PbSnSSe (P2/m, No. 10), +0.8% biaxial strain in the (010) plane | MACE-MPA-0 (machine-learned potential) (remark: without LO-TO splitting) | highest zone-center phonon frequency 196 cm⁻¹
ordered Zr0.5Ti0.5Al3 (P4/mmm, No. 123) | r²SCAN | resistivity at 300 K 11.3 μΩ cm
W2V3 (Fmmm, No. 69) | HSE06 | density of states within about 0.2 eV of the Fermi level 0.754 states/eV per atom
TiRu2AgAl2 (Cmmm, No. 65) | r²SCAN | formation energy -0.52 eV per atom
Mn2FeNi (Pmm2) | HSE06 | transverse speed of sound in a polycrystal 3.846 km/s | elastic Debye temperature 593.8 K
cotunnite-type CaH2 (Pnma) | PBEsol (remark: without LO-TO splitting) | highest zone-center phonon frequency 1141 cm⁻¹
Tl3Ga3SeS2Te3 (P1, No. 1), at 2 GPa | rVV10 | longest distance from S to its first shell of neighbours 2.278 Å | change in volume -11.50 %
ScAsO3 (R3m), on the lattice of YAsO3 | r²SCAN | lowest optical phonon at the zone centre (negative if imaginary) 131.0 cm⁻¹ | mean electronic relative permittivity 3.613 | long-wavelength refractive index (mean over directions) 1.901 | birefringence (extraordinary less ordinary index) -0.175
ZrSnS2Se2 (P-3m1, No. 164) | rVV10 | bulk modulus 37 GPa
Cu2SnTe3 (Imm2, No. 44) | LDA | density of states within about 0.2 eV of the Fermi level 0.152 states/eV per atom
HfCo2Ga (Fm-3m), -3% uniaxial strain along [111] | r²SCAN (remark: without LO-TO splitting) | highest zone-center phonon frequency 247 cm⁻¹
Ba3In2O5Se (P4/mmm, No. 123) | LDA (remark: without LO-TO splitting) | highest zone-center phonon frequency 712 cm⁻¹
CuNiO2 (C2/m, No. 12), -1% biaxial strain in the (001) plane | r2SCAN+SOC (remark: doubtful) | largest spin moment on one atom 1.519 μB | largest orbital moment on one atom, in size 0.075 μB
As5P3 (P3m1, No. 156), +3% uniaxial strain along [11-20], other dimensions held | HISS+SOC | density of states within about 0.2 eV of the Fermi level 0.048 states/eV per atom
Na3Au3H4F2 (Cm, No. 8) | PBEsol | formation energy -0.72 eV per atom
HfZrVN2 (R3m, No. 160) | HSEsol | volume 12.2 Å³ per atom